{"compound": "BaMg3TiN4", "space_group": "Cm", "system": "Li on Mg's site, site 2a at 0.18 0 0.56", "method": "HSE06", "(0/-) level relative to the valence band maximum [eV]": 0.73, "(0/-) level's depth below the conduction band minimum [eV]": 2.60}
{"compound": "FeMoV4(001)", "space_group": "P4/mmm", "system": "terminated by V over V and Fe and, on the other side, terminated by Mo over V", "method": "r²SCAN", "mean surface energy γ [J/m2]": 3.14, "tensile surface stress averaged over both faces and all in-plane directions [N/m]": 3.0}
{"compound": "Bi2ClErO4", "space_group": "P4/mmm", "system": "bismuth-site promethium (Pm_Bi), optimal growth conditions for forming the defect", "method": "r2SCAN with HSE06 band edges", "E_form at the VBM (q = 0) [eV]": 0.10}
{"compound": "γ-N4Sn3(211)", "system": "terminated by half a plane of Sn2N4 over N", "method": "r²SCAN", "vertical relaxation of surface tin (negative towards the centre of the slab) [Å]": 0.05}
{"compound": "AlAs8In7", "space_group": "F-43m", "system": "arsenic-site oxygen (O_As), reduced coordinates (0.88, 0.88, 0.88), position 16e", "method": "HSE06", "(+/0) level relative to the valence band maximum [eV]": 0.69, "(+/0) level's depth below the conduction band minimum [eV]": 0.00}
{"compound": "O6TeW(10-10)", "space_group": "R-3", "system": "terminated by 2 O over WTeO2", "method": "r²SCAN", "specific surface energy [J/m2]": 1.06}
{"compound": "BeP2O6", "space_group": "C2221", "system": "(110) surface, ending in O over O, P, O and BePO, from the bulk band edges", "method": "HSE06", "electron affinity χ [eV]": 3.78}
{"compound": "wurtzite CdS", "space_group": "P63mc", "system": "Y on Cd's site", "method": "r2SCAN+rVV10 with HSE06 band edges", "remark": "further charges may be stable", "(+/0) level relative to the valence band maximum [eV]": 2.20, "(+/0) level's depth below the conduction band minimum [eV]": 0.03}